Computed values

| Crystal | Symmetry | Theory | Remark | Result |
|---|---|---|---|---|
| La2Cu2Sb2N | #139 | DFT-LDA | - | cell volume per atom 21.3 A^3/atom |
| Sc2HfN2 | R-3m | BEEF-vdW | without LO-TO splitting | maximum zone-center phonon frequency (no LO-TO splitting) 497 cm^-1 |
| RuBaSb | #129 | DFT-LDA | - | average DOS within approximately ±0.2 eV of the Fermi level 0.783 states/eV per atom |
| Al2Ga2TiO8 | C2/m | r²SCAN+rVV10 | doubtful | directionally averaged hole effective mass (harmonic mean) 3.483 mₑ |
| Zn5Hg2MgSe8 | #156 | revTPSS | doubtful: it includes the strain energy of another functional's geometry | formation energy from the elements -0.57 eV/atom |
| Cs2CdCl2Br2 | I4/mmm | HSE06 hybrid DFT | - | calculated band gap 4.02 eV |
| Ta2Mo2C3 | #12 | PBEsol+DMFT | - | largest long-lived d-shell local moment in the paramagnetic state 0.076 Bohr magnetons; highest instantaneous on-site magnetic moment of the d electrons 1.740 Bohr magnetons; quasiparticle mass enhancement factor m*/m_b 1.059 |
| AsSb3STe5 | R3m | r²SCAN+rVV10 | - | ρ_calc 6.144 g/cm³; mean NN distance 2.916 Å; a 4.163 Å; c lattice constant 59.98 Å; ⟨d_NN⟩ (As site, 6-fold coordination) 2.921 Å |